With AM05, we obtain for BaMg2Pb2 in P4/nmm (+1.5% biaxial strain in the (001) plane, other dimensions held) a computed band gap of 0.00 eV.

Calculations on PtNiGeSi in Pm (ε_biax = +3% in the (001) plane) with PBE yield a volume per atom of 15.0 Å³ per atom.

With AM05, we obtain for cubic zirconia a me* of 0.76 m_e.

Calculations on ordered InP0.5As0.5 in P3m1 with r2SCANh yield a computed band gap of 0.77 eV.

Calculations on CoCrO4 (cobalt chromate) in Pnma with PBEsol yield a largest atomic spin magnetic moment of 0.590 Bohr magnetons.

With GW (G₀W₀@LDA), we obtain for tetragonal perovskite lead titanate (+2.4% equibiaxial strain in (100), other strain components zero) a computed band gap of 3.63 eV.

With r2SCAN, we obtain for ordered W0.25Mo0.75Te2 in Pmm2 (remark: doubtful: it includes the strain energy of another functional's geometry) a formation energy from the elements of -0.27 eV atom⁻¹.

With r2SCAN, we obtain for ordered W0.5Mo0.5O3 in P4cc (ε_biax = -1% in the (100) plane) a wavenumber of the lowest-lying optical phonon at the Brillouin zone centre (negative if imaginary) of -190.9 1/cm.